Within LDA, TiO₃ [No. 194] is found to have a DOS within ~0.2 eV of EF of 0.304 states/eV per atom.
Within PBEsol+SOC, Ag₂La₂ON₃ [No. 6] is found to have a DOS within ~0.2 eV of EF of 0.505 states/eV per atom.
Within optB88-vdW, HfNbAg [P4/nmm] is found to have a DOS within ~0.2 eV of EF of 0.835 states/eV per atom.
Within HSE06, LiSnSb [P3m1] is found to have a DOS within ~0.2 eV of EF of 0.120 states/eV per atom.
cubic Mn₂RuSn [No. 216] (under biaxial strain of -1.5% in the (111) plane) was studied in LDA, where its DOS within ~0.2 eV of EF equals 1.737 states/eV per atom, its avg. Fermi velocity vF equals 1.315 10⁵ m/s, its near-EF spin polarization equals -15.80 % and its highest spin magnetic moment among all atomic sites equals 2.983 μ_B.
LaRuIn₅ [No. 123] was studied in LDA+SOC, where its DOS within ~0.2 eV of EF equals 0.442 states/eV per atom.
Within PBEsol, SrCd₃O₄ [No. 221] is found to have a DOS within ~0.2 eV of EF of 0.140 states/eV per atom.
Within PBEsol+SOC, Ir₅Ni [No. 123] (under biaxial strain of +2% in the (110) plane) is found to have a DOS within ~0.2 eV of EF of 1.143 states/eV per atom.